crystal	symmetry	functional	calculated energy gap [eV]
Sc2Fe2GeSiC	Cm	r2SCAN	0.00